First-principles data

Calculations on the largely disordered LaSr/Al2O3 interface, with 7 O/nm² at the interface with r2SCAN with HSE06 band edges (remark: a learned potential made the glass; doubtful) yield a hole barrier of 5.251 eV.